Calculated properties

| crystal | symmetry | case | method | emission width at 300 K (electron capture at charge 0) [eV] |
|---|---|---|---|---|
| CdInAsS | R3m | Ni replacing In (Ni$_{In}$) | r²SCAN+rVV10 with HSE06 band edges | 0.24 |